Calculated properties

According to PBEsol ΔSCF on r²SCAN+rVV10 geometries, an O atom (in C5H7CuO2; bonded to C and Cu; one of 2 alike) of the adsorbed product of the step Cu(acac)2 → Cu(acac)* + acac* on clean Ir(111) surface (θ = 0.98 nm⁻²) (remark: its lab check passed, but had no case like this; the product may have lower forms) has an EB(O 1s) (EF = 0, calibrated to one experimental line) of 531.06 eV.

At the rev-vdW-DF2 level, gaseous Pb(C12H28NP2Te2)2 (C12H28NP2Te2 has SMILES CC(C)P(=[Te])(N=P([Te-])(C(C)C)C(C)C)C(C)C) (from the crystal structure (C2/c, Z = 4, primitive cell)) shows a molecular dipole moment of 2.29 D and a mean Pb-Te bond length of 3.075 angstrom.

According to DD-PBE0 on HSE06 geometries, a Ca-for-Hf substitution neighboring a W-for-Hf substitution in m-hafnium oxide (charge +1, spin 1/2, about C1 symmetry, nucleus: Hf with 7 O at 2.04 to 2.20 Å, 2.09 Å from the atom with the most spin) (remark: this charge is never the stable one) has a spin-up minus spin-down electron count in the atom's Voronoi cell of -0.017 electrons.

At the rev-vdW-DF2 level, the loss of one H atom from adsorbed CH₃OH to the Mo(110) surface, leaving CH₃O* and H*, at an oxygen precoverage of 8.0 atoms per nm² (supercell area of 1.12 nm²) (remark: not checked against measurements) shows a reaction energy with each species adsorbed separately of -1.26 eV.